Computed values

## Ru on W's site in amorphous W2N, mean over sites
RPBE on r²SCAN geometries results
remark: not checked against measurements; a learned potential made the glass; sites were chosen for an easy hop of the host's atom
binding energy of the solute–V_W pair at neighbouring sites (positive = bound): 0.07 eV
barrier to jump into a neighbouring W vacancy: 1.54 eV
activation energy offset from tungsten self-diffusion by vacancy hopping (migration energy difference minus vacancy binding energy): -0.12 eV

## elementary step SiBr* + H* → HBr* + Si* on tetragonal WSi<sub>2</sub>(112) with Si termination
r²SCAN+rVV10//rev-vdW-DF2 results
remark: the same calculation in rev-vdW-DF2 missed its lab check
E<sub>a</sub> relative to separately adsorbed reactants: 1.68 eV

## MoCl<sub>5</sub>(g) + 13/4 SiH<sub>3</sub>Cl(g) → MoSi<sub>2</sub>(s) + 5/4 SiCl<sub>4</sub>(g) + 13/4 H<sub>2</sub>(g) + 13/4 HCl(g)
r²SCAN+rVV10//rev-vdW-DF2 results
remark: this method missed its lab check, putting depositions too far uphill
ΔE<sub>rxn</sub> (electronic): -2.65 eV
Δ<sub>r</sub>G at 200 °C, p<sub>i</sub> = 1 bar for every gas: -4.35 eV
Δ<sub>r</sub>G at 300 °C, p<sub>i</sub> = 1 bar for every gas: -4.67 eV
Δ<sub>r</sub>G at 400 °C, p<sub>i</sub> = 1 bar for every gas: -4.99 eV

## isolated neutral P–Sb atom pair, state: lowest found, energy reference: free atoms
scalar-relativistic Hartree-Fock results
remark: not checked against measurements
pair interaction energy at an interatomic distance of 0.25 Å: 8141.1 eV
pair interaction energy at an interatomic distance of 0.3 Å: 5439.6 eV
pair interaction energy at an interatomic distance of 0.35 Å: 3760.1 eV
pair interaction energy at an interatomic distance of 0.45 Å: 1915.5 eV
pair interaction energy at an interatomic distance of 0.5 Å: 1425.9 eV
pair interaction energy at an interatomic distance of 0.6 Å: 847.5 eV

## α-cristobalite SiO<sub>2</sub>(101) terminated by 4.9 non-geminal single silanol groups per nm², reaction O-H* + Ru(EtCp)(dmpd) → O-Ru(dmpd)* + EtCpH (first ligand exchange; dmpd = 2,4-dimethylpentadienyl), 1.63 nm² supercell
transition-state theory on ωB97M-V//r²SCAN+rVV10 results
remark: r2SCAN+rVV10 missed its lab check on barriers; the products lie above the transition state
log k (base 10, s⁻¹) referenced to the adsorbed state, T = 100 °C: -13.6
log k (base 10, s⁻¹) referenced to the adsorbed state, T = 200 °C: -8.1
log k (base 10, s⁻¹) referenced to the adsorbed state, T = 300 °C: -4.5
log k (base 10, s⁻¹) referenced to the adsorbed state, T = 400 °C: -1.9

## 4H-SiC (space group P6₃mc) with 1.56% of the Si atoms replaced by B (7.6×10²⁰ cm⁻³), periodic neutral impurity centers of 3m symmetry, hexagonal site with a first shell of 4 C, pristine r2SCAN lattice vectors, non-SOC calculation
HSE06 on r²SCAN geometries results
remark: not checked against measurements; another form is close in energy, and other methods may prefer it
ΔE<sub>V</sub> on doping (host-core aligned): 0.144 eV
Bloch spectral weight of the VB edge: 94 %
B-projected weight of the valence-band edge: 1.2 %
conduction-band shift ΔE<sub>c</sub> relative to the undoped crystal, aligned at the host cores: 0.066 eV
CBM spectral weight: 99 %
B-projected weight of the conduction-band edge: 0.1 %

## wurtzite GaN in P63mc, Cu on Ga's site, charge -1, spin 1/2, about Cs symmetry, nucleus: Ga with 4 N at 1.92 to 1.97 Å, 3.14 Å from the atom with the most spin
r²SCAN on HSE06 geometries results
⁶⁹Ga nuclear quadrupole coupling eQV_zz/h: -8.65 MHz
spin-up minus spin-down electron count in the atom's Voronoi cell: 0.001 electrons

## adsorbed CH<sub>2</sub>OH on Ni/Si-terminated NiSi(111)
RPBE//rev-vdW-DF2 results
remark: the same calculation in rev-vdW-DF2 missed its lab check
ΔE<sub>f</sub> (vs. CH<sub>4</sub>(g), H<sub>2</sub>O(g), H<sub>2</sub>(g)): 1.23 eV

## InGaZnO<sub>4</sub> (amorphous, quench rate = 3 K/ps), O atom (bonded to 2 In and 1 Ga; to 1 In, 1 Ga and 1 Zn without the defect; 3.72 Å from the defect) at an O vacancy (charge 0; the missing O was bonded to 2 In and 1 Zn; nearest metals In at 1.8 Å, In at 1.9 Å, Zn at 2.0 Å, Ga at 3.0 Å and Zn at 3.4 Å)
HSE06 on r²SCAN geometries results
remark: such values missed their lab check; a learned potential made the glass
¹⁷O C_Q: 5.47 MHz

## Ir(100) with one Ir atom 1.8 Å below the surface replaced by Si
BEEF-vdW on rescaled rev-vdW-DF2 geometries results
remark: the same calculation in rev-vdW-DF2 missed its lab check on pure metals; the real surface reconstructs, unlike this one
E<sub>sub</sub> (Si replacing Ir, solid Si and Ir as references): -0.53 eV
energy of the impurity at this site relative to the same kind of site 3.8 Å deep (negative means more stable here): -0.33 eV

## a-Al<sub>2</sub>O<sub>3</sub> with a surface OH coverage of 7.2 per nm², reaction SiMe2(nOct)(NMe2) → SiMe2(nOct)* + NMe2* (SiMe2(nOct)(NMe2) = (dimethylamino)dimethyl(octyl)silane), surface cell area 2.22 nm²
r²SCAN+rVV10 results
remark: one patch of a glass that a learned potential made; the slab has a lower form
Bader atomic charge of the O atom taking part in the reaction, at the transition state: -1.55 e
Bader atomic charge of the Al atom taking part in the reaction, at the transition state: 2.56 e
Bader atomic charge of the Si atom taking part in the reaction, at the transition state: 2.95 e
Bader atomic charge of the N atom taking part in the reaction, at the transition state: -1.48 e

## isolated neutral Na–Lu atom pair, lowest state identified, negative values mean the lutetium end is negative
scalar-relativistic r²SCAN results
dipole moment with the atoms 0.25 Å apart: -2.86 D
dipole moment with the atoms 0.3 Å apart: 1.24 D
dipole moment with the atoms 0.35 Å apart: 1.95 D
dipole moment with the atoms 0.4 Å apart: 1.88 D
dipole moment with the atoms 0.45 Å apart: 1.78 D
dipole moment with the atoms 0.5 Å apart: 1.60 D

## amorphous indium gallium zinc oxide with an atomic ratio of In:Ga:Zn = 2:2:1, O atom (neighbours In at 2.02 Å (which has 5 O), In at 2.06 Å (5 O), In at 2.32 Å (6 O)), sample 3, generated by quenching, no defect introduced, smeared by 1 eV, energy axis anchored to the peak position measured for ZnO
LAK with a full core hole on r²SCAN geometries results
remark: not checked against measurements; a learned potential made the glass
σ<sub>peak</sub> (O K-edge absorption, 1st of 2 peaks): 0.99 Mb
maximum cross-section σ<sub>max</sub> of O K-edge absorption peak 2 of 2: 0.53 Mb

## amorphous oxide of In and Zn in the atomic ratio 2:1, In atom (bonded to 6 O; 3.86 Å from the defect) at an O vacancy holding one H (charge +1; as H on metal; the missing O was bonded to 3 In; nearest metals In at 2.0 Å, In at 2.1 Å, In at 2.8 Å, In at 3.3 Å and In at 3.7 Å)
HSE06 on r²SCAN geometries results
remark: such values missed their lab check, which had only other elements; a learned potential made the glass
quadrupole coupling constant C_Q of ¹¹⁵In: -143 MHz

## amorphous In-Ga-Zn oxide (In:Ga:Zn = 2:1:2), O atom (bonded to 3 In; 2.97 Å from the defect) at an O vacancy holding one H (charge +1; as H on metal; the missing O was bonded to 3 In and 1 Ga; nearest metals Ga at 1.8 Å, In at 2.4 Å, In at 2.5 Å, In at 2.5 Å and Ga at 3.6 Å)
r2SCAN meta-GGA results
remark: such values missed their lab check; a learned potential made the glass
¹⁷O C_Q: 5.42 MHz
EFG tensor asymmetry: 0.86

## bare (111) face of copper, MoCl5 adsorbed on a full inhibitor layer of pyridine (bound by pyridine → C5H4N* + ½ H2; 4.7 per nm²), surface cell area 1.48 nm²
r²SCAN+rVV10 results
remark: the adsorbed precursor is ionized, so this holds only at about one per cell
closest approach of the molecule's Cl to any inhibitor H atom: 2.52 Å
height of the precursor's Mo relative to the undisturbed layer's topmost non-H atom: 3.3 Å
net Bader charge on the adsorbed molecule: -0.90 e

## InP (indium(III) phosphide), point defect B<sub>P</sub>, defects of charge -2 at 1×10²⁰ cm⁻³, 300 K, single-mode relaxation time approximation, no scattering by free electrons or holes
HSE06 (partly with r²SCAN force constants) + T-matrix and Boltzmann transport results
remark: the same calculation in r2SCAN missed its lab check on dopants that give free carriers; the defect's scattering is probably a little low
upper cutoff frequency for 50% of the cumulative phonon thermal conductivity: 1.4 THz
phonon MFP at 50% thermal conductivity accumulation: 770 nm

## lone rhodium adatom at a B step on Rh(111) whose edge has tungsten in every second site
transition-state theory on r²SCAN+rVV10 with PBEsol's prefactor results
remark: this method missed its lab check on barriers; the slab's magnetism may be an artefact; the added element's arrangement is assumed
single-path rate of adatom descent at the step via the hopping mechanism at 25 °C: 1.8e+07 s⁻¹
single-path rate of adatom descent at the step via the hopping mechanism at 100 °C: 1.8e+08 s⁻¹
single-path rate of adatom descent at the step via the hopping mechanism at 250 °C: 2.6e+09 s⁻¹
single-path rate of adatom descent at the step via the hopping mechanism at 400 °C: 1.1e+10 s⁻¹

## amorphous In-Ga-Zn oxide (In:Ga:Zn = 2:1:1), Ga atom (neighbours O at 1.86, 1.87, 1.91, 1.92 and 2.18 Å; nearest metal Zn at 2.85 Å; 2.5 Å from the defect) at interstitial H (charge +1; as a hydroxyl; nearest metals Zn at 2.4 Å, Ga at 2.5 Å, In at 2.6 Å, In at 2.7 Å and In at 2.7 Å)
LAK ΔSCF on r²SCAN geometries results
remark: not checked against measurements; a learned potential made the glass; without the cell's charged background, about 0.2 eV higher per unit of positive charge
Ga 2p core-level shift (CLS) from the mean Ga binding energy in the pristine film: 0.11 eV

## dangling bond of Ge3≡Ge• type near the Ge(001)/GeO<sub>2</sub> interface, 1.5 Å into the Ge from interface 2, total charge 0, reaction: Ge• + H2O → Ge-OH + H
HSE06 hybrid DFT results
remark: one path at one site in one model; the released atom ends up bonded, not free; an end point may not be fully relaxed; the path dips below its end; not checked against measurements
ΔE<sub>rxn</sub>: 1.05 eV

## clean (-111) surface of monoclinic HfO<sub>2</sub>, ordered monolayer of the alcohol C10H5F17O (R-OH → RO* + H*, R = 1H,1H,2H,2H-perfluorodecyl, H* on a surface anion), molecules packed at 3.44 per nm², 3 to a cell
rev-vdW-DF2 results
remark: this kind of calculation missed its lab check; protons moved, so the layer isn't quite the equation's product
monolayer thickness d between the uppermost atoms of the uncoated substrate and of the molecules, neglecting H: 12.6 Å

## the reaction Mo((CH3)3CN)2(N(CH3)2)2* + O* → Mo((CH3)3CN)2(CH3NCH2)(N(CH3)2)* + OH* on Mo(321)
RPBE//rev-vdW-DF2 results
remark: this method puts whole depositions too far uphill
ΔE<sub>rxn</sub> (species adsorbed separately): -0.39 eV

## bare Al(111), Cl atom (bonded to Al of the surface; Cl-surface Al 2.18 Å) of the adsorbed product of the step MoO2Cl* → MoO2* + Cl* (earlier: MoO2Cl2 dissociates at its bond to Cl), coverage 0.91 per nm²
PBEsol ΔSCF on r²SCAN+rVV10 geometries results
remark: its lab check passed, but had no case like this; the product may have lower forms
Cl 2p3/2 core-electron binding energy (CEBE) from E<sub>F</sub> on a scale anchored to one measured line: 198.17 eV

## gaseous MoF3⁻, quintet, anion of: molybdenum trifluoride
ωB97X-D3(BJ) results
remark: a ground state's spin is unsure
zero-point vibrational energy (ZPVE): 0.121 eV

## Ru(0001), with a quarter layer of O in hcp hollows (2×2), reaction Ru(tmm)(CO)3 → C7H5O3Ru* + H* (by C-H scission, on the surface's metal atoms; Ru(tmm)(CO)3 = tricarbonyl(trimethylenemethane)ruthenium), 1.01 nm² cell, gas at 10 Pa
transition-state theory on r²SCAN+rVV10 results
remark: this method missed its lab check on sticking probabilities; assumes that the H is carried off
log10 of the net rate per site in s⁻¹ at 150 °C, ignoring competing reactions: 1.0
log10 of the net rate per site in s⁻¹ at 250 °C, ignoring competing reactions: 3.4
log10 of the net rate per site in s⁻¹ at 350 °C, ignoring competing reactions: 4.1
log10 of the net rate per site in s⁻¹ at 450 °C, ignoring competing reactions: 4.1

## entrance-channel complex of the gas-phase BBr<sub>3</sub> + SiH<sub>3</sub>N(CH<sub>3</sub>)<sub>2</sub> → BBr<sub>2</sub>N(CH<sub>3</sub>)<sub>2</sub> + SiH<sub>3</sub>Br exchange reaction, spin singlet
ωB97X-D3(BJ) results
separation of the silicon and bromine atoms between which the reaction forms a bond: 3.18 Å
bond order (Mayer) of the Si–Br bond formed on going from reactants to products: 0.09

## Mo-for-Zr substitution in a freestanding 1T-phase ZrSe<sub>2</sub> monolayer
rev-vdW-DF2 results
remark: depends on the cell's size; such values missed their lab check
(+/0) thermodynamic transition level above the valence band edge: -0.07 eV
(+/0) thermodynamic transition level below the conduction band edge: 0.52 eV
ε(+1/0) vs. vacuum: -5.83 eV

## perovskite compound KNbO<sub>3</sub>, (001) epilayer, +2% equibiaxial strain, Amm2, pseudocubic axes chosen so that a ≤ b
r²SCAN+rVV10 results
remark: not checked against measurements; the cell is polar, so this may be a frozen ferroelectric's response
ionic polarisation using formal charges: 31.7 μC/cm2

## gas-phase dissociative ionization e⁻ + TiCpF2 → TiF2 + Cp⁺ + 2 e⁻
r²SCAN-D4//ωB97X-D3(BJ) results
remark: not checked against measurements
thermodynamic threshold energy at 0 K: 12.30 eV

## SiOCN (amorphous, 11 at% H, model formula Si<sub>40</sub>O<sub>40</sub>N<sub>18</sub>C<sub>10</sub>H<sub>14</sub>), reaction Si-N + H2O → Si-OH + H-N of one molecule with one Si-N bond, at one 1.68 Å bond picked for a low transition state, with the attacked Si bonded to 3 O and 1 N, and the leaving N to 1 H and 2 Si at angles of 118° and 125° to the bond, at the transition state
r²SCAN+rVV10 results
remark: the glass is a bond-switching model; the attacked bond doesn't fully break
net charge on the attacked Si by Bader partitioning: 3.24 e
net atomic charge of the leaving N from Bader analysis: -1.89 e
Bader charge q of the O from the incoming molecule: -1.36 e
Bader charge on the transferred H atom: 0.62 e

## N adatom on W(110)
transition-state theory on RPBE with r²SCAN+rVV10's prefactor results
remark: the same calculation in r2SCAN+rVV10 missed its lab check on barriers
hopping rate per path in the easiest direction at 25 °C: 260 s⁻¹
hopping rate per path in the easiest direction at 100 °C: 26000 s⁻¹
hopping rate per path in the easiest direction at 250 °C: 5.1e+06 s⁻¹
hopping rate per path in the easiest direction at 400 °C: 9.2e+07 s⁻¹

## amorphous SiO<sub>2</sub> containing one OH for every six silicon atoms (simulated as Si<sub>36</sub>O<sub>75</sub>H<sub>6</sub>), reaction Si-OH + H2 → Si-H + H2O of one molecule with one Si-OH bond, at a representative 1.62 Å Si–O bond, with the attacked Si coordinated by 4 O, and the leaving O by 1 H and 1 Si at 116° to that bond
transition-state theory on r²SCAN+rVV10 results
remark: not checked against measurements; the glass is a bond-switching model; may be several orders of magnitude too high; no tunnelling or back reaction
decadic logarithm of the rate coefficient in s⁻¹ for a molecule in the site neighbouring the bond at 25 °C: -24.4
log10 of the reaction rate per bond in s⁻¹ at 25 °C, in equilibrium with the gas at 1 bar: -33.0